Calculated properties

r2SCAN+rVV10 predicts that the reaction SnH4(g) → SnH3* + H* (dissociative adsorption) at the two atoms of one dimer (bare Si and bare Si) on 2×1-reconstructed Si(001) with all other surface sites terminated by Cl (2.36 nm² surface cell) has a TS bond length of the new Sn-Si bond of 3.35 angstrom, a TS bond length of the new H-Si bond of 1.60 angstrom and a saddle-point distance R(Sn···H) of the bond broken in the reaction of 1.95 angstrom.